Computed values

Compound, Symmetry, Case, Theory, Remark, Result
the reaction SiH3Cl* → SiH2Cl* + H* on Si-terminated tetragonal MoSi2(112) precovered with 6.5 Br per nm², -, 1.24 nm² cell, harmonic transition-state theory on r²SCAN+rVV10//rev-vdW-DF2, "the same calculation in rev-vdW-DF2 missed its lab check on clean surfaces' barriers; the surface itself rearranges; the layer rearranges into a higher form than its reference, and a lower one may exist; the layer has a lower arrangement that the search missed; the barrier may be too high, as the path starts above the reactants' lowest state", "lg(k_rev/s⁻¹) at 300 °C, site-normalised, unit coverages 4.3"
(101) surface of α-cristobalite SiO₂ with a single-silanol density of 4.9 nm⁻², -, "etch step (*CH2)Si(CH3)3 + HF(g) + NH3(g) → *CH3 + NH3(g) + SiF(CH3)3(g) (HF breaking the last Si-C back bond, with NH3 as the proton's relay), 1.63 nm² surface cell", HSE06-D3(BJ)//r²SCAN+rVV10, the saddle covers only part of the step, "calculated HOMO–LUMO gap of the thin slab at the transition state, including surface states 5.61 eV"
α-aluminum(III) oxide, -, "arsenic atom occupying an aluminum lattice site, spin magnetic moments of 1 and 0 μB in charge states -3 and -4, respectively, metastable in charge state -4", HSE06, one charge is never the lowest (negative U); an unsure charge correction, mass-weighted lattice relaxation ΔQ between the -3 and -4 charge states 3.04 amu^½ Å; ΔR_max between charge states -3 and -4 0.23 Å
wurtzite-phase CdS (P6_3mc) with an Cl concentration of 2.8×10²⁰ cm⁻³ (1.39% of the S sites), -, "ordered neutral dopants, r2SCAN+rVV10 lattice parameters of the pristine host, spin-orbit coupling neglected", TASK on r²SCAN geometries, not checked against measurements, "Fermi energy referenced to the CBM (RBA, dopant-free host, same electron density) 0.571 eV; DOS(EF) of the pristine host under equivalent rigid-band electron doping 8.9e+20 per eV per cm³"
beta-trisilicon tetranitride, -, "silver atom occupying a silicon lattice site, charge 0, spin 3/2, about Cs symmetry, nucleus: Si with 4 N at 1.71 to 1.74 Å, 4.13 Å from the atom with the most spin, mean of 2 alike", HSE06, -, Voronoi atomic spin population ρ 0.006 electrons; local s-channel spin population (PAW-sphere projection) -0.002 electrons; l = 1 component of the spin population in the atom's PAW sphere -0.002 electrons; d contribution to the site's PAW-sphere spin magnetisation 0.007 electrons
a-In-Zn-O (cation ratio In:Zn = 1:2), -, "In atom (bonded to 4 O and 1 H; to 5 O without the defect; 2.11 Å from the defect) at interstitial H (charge -1; as H on metal; nearest metals Zn at 1.8 Å, In at 2.0 Å, In at 2.1 Å, Zn at 2.9 Å and Zn at 2.9 Å)", r2SCAN, "such values missed their lab check, which had only other elements; a learned potential made the glass; usually not the lowest form at this charge; includes a lasting rearrangement of the glass", ¹¹⁵In NMR quadrupolar coupling parameter C_Q -262 MHz; EFG tensor asymmetry 0.83
HfZrO4, P21, "Re on Hf's site, an ordered alloy", HSE06, -, "shortest Re–O bond length, q = 0 1.99 Å; displacement of Re from the lattice site in charge state 0 0.28 Å; shortest Re–O bond length, q = -1 2.01 Å; displacement of Re from the lattice site in charge state -1 0.43 Å; shortest Re–O bond length, q = -3 2.04 Å; displacement of Re from the lattice site in charge state -3 0.72 Å"
B at the Ru(0001)/TiN(001) coincidence interface, -, "most favourable interstitial site, a single solute atom per 1.01 nm², 16:11 in-plane cell ratio, misoriented by 4.3°, TiN strained 3.1%/-0.2%", r2SCAN, "not checked against measurements; an idealized interface, with no sites tried inside the TiN", "solute segregation energy, referenced to an interstitial site in bulk Ru (negative values favour segregation) -1.57 eV"
wurtzite ZnO(101̄0) face after fluorination to 11.9 F atoms per nm², -, "Si atom (in C3H9Si; bonded to 3 C, and to F of the surface) of reacted SiMe3Cl (split into C3H9Si (on F) and Cl (on Zn)), θ = 0.75 nm⁻²", r²SCAN ΔSCF on r²SCAN+rVV10 geometries, "its lab check passed, but had no case like this; the surface is metastable, as it has a lower form; other products may be lower", "Si 2p3/2 BE (vs. E_vac of the adsorbate-free surface, one-point calibration to experiment) 107.22 eV"
the gas-phase oxidative addition NbHCp2 + HI → NbH2Cp2I, -, -, ωB97M-V//ωB97X-D3(BJ), this method missed its lab check on transition metals' reaction enthalpies, enthalpy of reaction at 298 K -173.0 kJ mol⁻¹; Gibbs free energy of reaction at 100 °C and 1 bar -106.6 kJ mol⁻¹; Gibbs free energy of reaction at 200 °C and 1 bar -88.5 kJ mol⁻¹; Gibbs free energy of reaction at 300 °C and 1 bar -70.2 kJ mol⁻¹; Gibbs free energy of reaction at 400 °C and 1 bar -51.9 kJ mol⁻¹
a-In-Ga-O (cation ratio In:Ga = 1:1), -, "Ga atom (bonded to 4 O; 2.91 Å from the defect) at an O vacancy with one H 2.1 Å away (charge -1; as H on metal; the missing O was bonded to 2 In and 1 Ga; the metals nearest to the vacant site are Ga at 1.6 Å, In at 2.0 Å, In at 2.2 Å, In at 3.7 Å and Ga at 3.7 Å)", r2SCAN, "such values missed their lab check; a learned potential made the glass; it may ionize in a larger cell; metals trap two of the electrons, and in HSE06 such forms are almost never as stable as charge +1", ⁷¹Ga C_Q 19.1 MHz; EFG tensor asymmetry 0.34
diamond cubic Si, Fd-3m, "interstitial Pd, neutral, 1e20 defects/cm³", HSE06 (partly with r²SCAN force constants) + T-matrix and Boltzmann transport, "the same calculation in r2SCAN missed its lab check; rough, as an atom is too loosely held to be harmonic", "κL (300 K, massless defect, IFC perturbation only) 83.1 W/m·K"
"GaN(0001), with three F for every four top Ga atoms", -, "ligand transfer F* + TiCl4 → Cl* + TiFCl3, which hands Cl to a top Ga atom (originally bonded to 3 N and 3 F), 1.40 nm² cell", ωB97M-V//r²SCAN+rVV10, not checked against measurements; other bonds change too; the polar slab has an unscreened field, "ΔE_reaction, most strongly bound state found to noninteracting products 2.77 eV"
amorphous HfO₂ film on amorphous SiO₂, -, "O vacancy with added F (charge +1; 1.2 Å into the amorphous HfO2 from the interface; nearest its centre are F at 0.0 Å, Hf at 2.1 Å and Hf at 2.2 Å) in a stack", PBEsol on HSE06 geometries, atoms' shifts narrowly missed their lab check; one small model of the interface; includes a wider rearrangement of the stack, change in initial-state O 1s binding energy caused by the defect at one atom 3.4 Å from its centre -0.14 eV; change in initial-state Hf 4f binding energy caused by the defect at one atom 3.7 Å from its centre -0.13 eV; change in initial-state O 1s binding energy caused by the defect at one atom 3.7 Å from its centre 0.19 eV; change in initial-state Hf 4f binding energy caused by the defect at one atom 4.0 Å from its centre -0.10 eV
molybdenum, Im3̄m, "random distribution of Mn on the Mo sublattice, 3.0 for every 100 sites of the host lattice, starting from ferromagnetic order", PBEsol, -, N(EF) 0.62 states/(eV atom)
reaction Hf(NH3)Cp2Cl* → Hf(NH2)Cp2Cl* + H* on Hf/N-terminated HfN(100), -, -, r²SCAN+rVV10//rev-vdW-DF2, this method puts whole depositions too far uphill, ΔEr (each adsorbed species calculated separately) -2.81 eV
wurtzite aluminium nitride, -, "antimony atom occupying a nitrogen lattice site, charge +2, spin 1, about Cs symmetry, nucleus: Al with 3 N at 1.85 to 1.86 Å and 1 Sb at 2.44 Å, 2.44 Å from the atom with the most spin", DD-PBE0 on HSE06 geometries, -, quadrupole coupling constant CQ(²⁷Al) 11.4 MHz; Voronoi atomic spin population ρ 0.035 electrons
an O vacancy holding one H in amorphous In-Al-Zn oxide (In:Al:Zn = 3:1:2), -, mean over sites, DD-PBE0 + transition-state theory with r²SCAN prefactors, a learned potential made the glass; not checked against measurements; in r2SCAN it would probably ionise first at some sites, "common logarithm of the jump frequency in s⁻¹ for the lowest-barrier H migration step among metal cations, charge state +1, at 100 °C -5.1; common logarithm of the jump frequency in s⁻¹ for the lowest-barrier H migration step among metal cations, charge state +1, at 250 °C 0.2; common logarithm of the jump frequency in s⁻¹ for the lowest-barrier H migration step among metal cations, charge state +1, at 400 °C 3.1"
gas-phase metathesis of SiH₃N(CH₃)₂ with Ga(CH₃)₃ yielding SiH₂(CH₃)(N(CH₃)₂) and GaH(CH₃)₂, -, -, ωB97X-D3(BJ), -, "entropy of activation at 298 K and 1 bar (singlet pathway, from separated reactants) -198.0 J/(mol K); zero-point energy correction to the activation enthalpy from separated reactants (singlet pathway) 13.4 kJ mol⁻¹"
additional vanadium atom in the amorphous Ta₄N matrix, -, "largest interstitial voids as initial sites, relaxed, arithmetic mean over sites", RPBE on r²SCAN geometries, the same calculation in r2SCAN missed its lab check; a learned potential made the glass; some hops end in hardly any well; single hops understate the barrier to diffusion, Em of the easiest single hop 1.90 eV; solution energy at the transition state of the lowest-barrier hop (bulk V reference) 1.86 eV
anatase titanium(IV) oxide, -, "zinc atom occupying a titanium lattice site, total magnetic moment 1 μB for q = +1 and 0 μB for q = 0", HSE06 + one-dimensional multiphonon theory, "the same atoms are lower as another defect; the host also self-traps holes; from an extrapolated curve; such values missed their lab check badly, and real capture can be far faster", "hole capture cross-section σp at 300 K via direct multiphonon emission, defect charge q = 0 before capture 4.8e-15 cm²; hole capture cross-section σp at 150 K via direct multiphonon emission, defect charge q = 0 before capture 6.1e-15 cm²; hole capture cross-section σp at 450 K via direct multiphonon emission, defect charge q = 0 before capture 4.2e-15 cm²; hole capture coefficient Cp at 300 K by direct multiphonon capture, initial charge state 0 4.6e-08 cm³/s; thermal activation energy of σp near 300 K, hole capture by the defect in charge state 0 -0.01 eV"
W, Im-3m, "randomly placed Ga atoms on W sites, 12.0 per 100 lattice sites", PBEsol, -, closest Ga···Ga contact 2.71 Å; d_min(Ga–W) 2.67 Å; closest W···W contact 2.62 Å
alpha-quartz germanium(IV) oxide, P3₁21, "hafnium atom occupying a germanium lattice site paired with a hydrogen interstitial, charge 0, spin 1/2, about C1 symmetry, nucleus: O with 2 Ge at 1.73 to 1.76 Å, 1.76 Å from the atom with the most spin", DD-PBE0 on HSE06 geometries, this charge is never the stable one, ¹⁷O A_iso -31.0 MHz; ¹⁷O dipolar hyperfine coupling T (A∥ = a_iso + 2T) -9.05 MHz; ¹⁷O quadrupole coupling constant -7.54 MHz; Voronoi atomic spin population ρ 0.051 electrons
reaction Ni(PF3)* → Ni* + PF3* on Ni-terminated δ-Ni2Si(100) (axes b < a < c) precovered with 15.3 Si per nm², -, surface cell area 1.05 nm², harmonic transition-state theory on RPBE//rev-vdW-DF2, -, "log10 of the rate constant of the forward reaction in s⁻¹ at 200 °C 1.7; log10 of the rate constant of the forward reaction in s⁻¹ at 300 °C 3.8; log10 of the rate constant of the forward reaction in s⁻¹ at 400 °C 5.3; lg(k_rev/s⁻¹) at 300 °C, site-normalised, unit coverages 9.7"